We ran DFT (r2SCAN) on Ba2NiPdN (P4/mmm) and found that its permittivity at 633 nm (ε1) is 5.3 and its permittivity at 633 nm (ε2) is 13. We ran DFT (r2SCAN) on Ca3Pt (Pnma) and found that its permittivity at 633 nm (ε1) is -7.7 and its permittivity at 633 nm (ε2) is 9.8. We ran r²SCAN+rVV10 on La2N (R-3m) and found that its permittivity at 633 nm (ε1) is -4.7 and its permittivity at 633 nm (ε2) is 9.9. We ran DFT (r2SCAN) on ZrNiP2 (P4/nmm) and found that its permittivity at 633 nm (ε1) is -0.44 and its permittivity at 633 nm (ε2) is 22.